DFT results

1. SnCdPt2 [P-6m2, no. 187], neutral tin self-interstitial (Sn_{i}), 32-atom supercell, elemental reference states: SevenNet-l3i5 (machine-learned potential) defect formation enthalpy ΔHf 0.11 eV
2. MoVGe4 [P21/m, no. 11], (010)-oriented surface, 5.2 Å thick: PBE average nearest-neighbor distance 2.541 Å, slab thickness d between the centres of the outermost atoms 3.835 Å, shortest nearest-neighbor distance 2.454 Å
3. Al4CuIr [R-3m, no. 166]: PET-OMAD-S (machine-learned potential) C44 37.29 GPa, Voigt-Reuss-Hill Poisson ratio ν_VRH 0.325, polycrystalline longitudinal sound velocity 5.170 km/s, polycrystalline transverse sound velocity 2.630 km/s, ΘD (elastic) 346.4 K
4. SnInAg6 [P4/mmm, no. 123], neutral missing indium atom (v_{In}), supercell size: 32 atoms: LDA (remark: doubtful) density of electronic states g(E) within roughly 0.4 eV on either side of the Fermi level 0.285 states/eV per atom
5. Cu4NaSO3 [P3m1, no. 156]: MACE-MPA-0 (machine-learned potential) (remark: doubtful: the cell and its end members may not have kept one structure) mixing energy relative to NaCu4S4 and NaCu4O4 in the P-3m1 structure 60.02 meV/atom
6. cristobalite-type boron phosphate [I-4, no. 82], neutral oxygen self-interstitial (O_{i}), supercell size: 48 atoms: PBE0@PBE calculated widest gap in the density of states around EF 8.269 eV, calculated occupied-unoccupied gap 8.269 eV
7. ZnMg5O6 [C2/m, no. 12], (100)-oriented surface, 6.3 Å thick: PBEsol calculated band gap 3.02 eV
8. ReMoS4 [Pm, no. 6], sheet, 1L: PBE+D3(BJ) calculated band gap 0.00 eV
9. Ti2ZrN3 [I4/mmm, no. 139], neutral missing titanium atom (v_{Ti}), supercell size: 30 atoms: r2SCAN average outward displacement of the defect's nearest neighbors 0.098 Å, maximum change in position of a host atom 0.169 Å
10. potassium hexafluoroarsenate [R-3, no. 148], (11-20)-oriented surface, 11.1 Å thick: PBEsol CBM depth below vacuum 4.52 eV
11. VNbSnS6 [Cm, no. 8]: PBE+D3(BJ) formation energy -0.84 eV/atom
12. InCsO2 [P63/mmc, no. 194], (11-20)-oriented surface, 5.1 Å thick: PBEsol CBM depth below vacuum 2.12 eV
13. tetragonal rutile vanadium dioxide, (100)-oriented surface, 11.3 Å thick: r2SCAN density of electronic states g(E) within roughly 0.2 eV on either side of the Fermi level 0.328 states/eV per atom, spin polarization near the Fermi level 100 %, maximum site-projected spin moment 1.061 Bohr magnetons
14. TiCo, (110) film, approximately 8 Å thick, with Pt on the outermost Ti sites: revPBE work function φ 4.74 eV
15. Si3Ge2Sn [Imm2], (010) surface, 4.0 Å film, hydrogen-capped: HSE06@PBE calculated band gap 2.25 eV
16. 211 MAX phase AlNb2C, (11-20)-oriented surface, 6.2 Å thick: PBEsol work function φ 3.64 eV